hexagonal HfTaAlC (P-6m2) | DFT-r2SCAN | total DOS at the Fermi energy calculated with SOC: 0.31 per eV per atom | atomisation energy per atom including spin-orbit effects: 6.88 eV atom⁻¹
MnSn2TaO8 (Cmmm) | r2SCAN+U | calculated density: 7.19 g/cc
ScPdCu4 (F-43m) | DFT-r2SCAN | heat of formation: -0.3 eV atom⁻¹
hexagonal ZrO | DFT-r2SCAN | average Bader charge of Zr: 1.43 e | average Bader charge of O: -1.43 e
Y3Si2 (P4/mbm) | DFT-r2SCAN | mean interband ε″ (800–2500 nm): 22
GaPSe4 (P-42c) | r2SCAN+rVV10 | gallium 4s occupation number per atom: 1.0 | occupied Ga 4s band center relative to the valence band maximum: -6.92 eV | gallium 4p occupation number per atom: 1.7 | phosphorus 3p occupation number per atom: 2.9 | selenium 4p occupation number per atom: 4.3 | occupied Se 4p band center relative to the valence band maximum: -2.37 eV
cubic Ga<sub>27</sub>As<sub>26</sub>N (F-43m) | DFT-r2SCAN | incompressibility: 74 GPa
orthorhombic Hf<sub>3</sub>Ru<sub>4</sub>Sn (Pmmm) | DFT-r2SCAN | incompressibility: 211 GPa